Simulation summary

With DFT (r2SCAN), we obtain for Ga₄CdP₄S (R3m, rhombohedral) a 1D u_rms(Cd) at 298 K of 0.117 Å, a 1D u_rms(Ga) at 298 K of 0.085 Å, a 1D u_rms(P) at 298 K of 0.081 Å and a 1D u_rms(S) at 298 K of 0.101 Å.
With r²SCAN with spin–orbit coupling, we obtain for electrons in Cu2HgSnSe4 (Pmn21) (remark: The undoped crystal's own electrons and holes change the coefficient by 10 μV/K or more up to 10¹⁸ per cm³ at 300 K, up to 10¹⁹ at 600 K and up to 10¹⁹ at 900 K, and the second set's often at heavier doping and lower temperature too. Those values hang on the gap, and on giving electrons and holes the same relaxation time. r2SCAN can close a real gap) a S (900 K, doping 1e+18 cm⁻³) of -67 μV/K, a S (900 K, doping 1e+19 cm⁻³) of -79 μV/K and a S (900 K, doping 1e+20 cm⁻³) of -101 μV/K.
With r²SCAN+rVV10, we obtain for SnCsS₃ (P1̄, triclinic) a cell volume per atom of 30 A^3/atom.
With HSE06 with spin–orbit coupling, we obtain for electrons in the conduction band of C₄H₈BNaO₄ (C2/c, monoclinic) a S (900 K, doping 1e+18 cm⁻³) of -700 μV/K, a S (900 K, doping 1e+19 cm⁻³) of -501 μV/K, a S (900 K, doping 1e+20 cm⁻³) of -304 μV/K and a S (900 K, doping 1e+21 cm⁻³) of -120 μV/K.
Calculations on Li4GeO4 (Cmcm) (at 600 K) with DFT (r2SCAN) yield a frequency at 50% cumulative lattice thermal conductivity of 86 cm⁻¹ and a frequency at 90% cumulative lattice thermal conductivity of 249 cm⁻¹.
With DFT (r2SCAN), we obtain for Pr₃Si₂O₇Cl₃ (P2₁, monoclinic) (remark: signs depend on the cell's orientation) an e34 of -0.35 C m⁻² and an e36 of -0.16 C m⁻².
With DFT (r2SCAN), we obtain for SnSr₂ (Pnma, orthorhombic) (at a temperature of 600 K) a κL along a of 0.58 W/(m K), a κ_lat (b axis) of 0.59 W/(m K) and a κL along c of 0.60 W/(m K).
With DFT (r2SCAN), we obtain for Hg3S2F2 (I213) a maximum longitudinal piezoelectric modulus e of 0.62 C m⁻², a hydrostatic piezoelectric strain coefficient (magnitude) of 0.0 pC/N, a max. thickness-mode k² of 3.9 % and a highest transverse thin-film piezoelectric coefficient e31,f of 1.03 C m⁻².